Simulation summary

Crystal, Method, Remark, Result
BiTeCl/GaS vdW heterojunction, HSE06 with r2SCAN's spin-orbit shift, -, calculated energy gap of GaS 3.30 eV
Mg(OH)2/MoSi2N4 vdW heterojunction, HSE06 with r2SCAN's spin-orbit shift, -, calculated energy gap of MoSi2N4 2.40 eV; calculated energy gap of Mg(OH)2 4.69 eV
AlOCl/In2Se3-tet vdW heterojunction, HSE06 with r2SCAN's spin-orbit shift, -, calculated energy gap of In2Se3-tet 1.50 eV; calculated energy gap of AlOCl 7.51 eV
MoSi2N4 on WSi2N4, HSE06 with r2SCAN's spin-orbit shift, -, calculated energy gap of WSi2N4 2.73 eV; calculated energy gap of MoSi2N4 2.40 eV
MoSSe on MoS2, HSE06 with r2SCAN's spin-orbit shift, -, calculated energy gap of MoS2 2.07 eV; calculated energy gap of MoSSe 1.94 eV
PdS2/WSSe vdW heterojunction, HSE06 with r2SCAN's spin-orbit shift, -, calculated energy gap of WSSe 1.90 eV; calculated energy gap of PdS2 2.21 eV
PtTe2/MoxW1−xS2 (x = 0.75) vdW heterojunction, HSE06 with r2SCAN's spin-orbit shift, -, calculated energy gap of Mo0.75W0.25S2 2.06 eV; calculated energy gap of PtTe2 0.646 eV
SrFI/ZrNBr vdW heterojunction, HSE06 with r2SCAN's spin-orbit shift, -, calculated energy gap of ZrNBr 2.58 eV; calculated energy gap of SrFI 5.42 eV
Bi2Te3/Sb2Te3 vdW heterojunction, HSE06 with r2SCAN's spin-orbit shift, -, calculated energy gap of Sb2Te3 0.718 eV
PbO/SnS2 vdW heterojunction, HSE06 with r2SCAN's spin-orbit shift, "unreliable, as it has next to no gap", calculated energy gap of SnS2 2.46 eV; calculated energy gap of PbO 3.56 eV
SbI3/PtSeTe vdW heterojunction, HSE06 with r2SCAN's spin-orbit shift, -, calculated energy gap of PtSeTe 1.13 eV; calculated energy gap of SbI3 2.42 eV
GaGeTe/PdS2 vdW heterojunction, HSE06 with r2SCAN's spin-orbit shift, -, calculated energy gap of PdS2 2.21 eV; calculated energy gap of GaGeTe 1.58 eV